DFT results

- WSeS/Sb2Te3 vdW heterojunction: r2SCAN+rVV10 with HSE06 band edges (remark: this method failed a lab check: barrier for holes) barrier height for holes going from Sb2Te3 to WSeS 0.701 eV
- PtS2/HfSSe vdW heterojunction: r2SCAN+rVV10 with HSE06 band edges (remark: this method failed a lab check: barrier for holes) barrier height for holes going from HfSSe to PtS2 0.691 eV
- ZrSeS on HfS3: r2SCAN+rVV10 with HSE06 band edges (remark: this method failed a lab check: barrier for holes) barrier height for holes going from HfS3 to ZrSeS -0.339 eV
- Mo0.5W0.5S2 on ZrSeS: r2SCAN+rVV10 with HSE06 band edges (remark: this method failed a lab check: barrier for holes) barrier height for holes going from ZrSeS to Mo0.5W0.5S2 -0.154 eV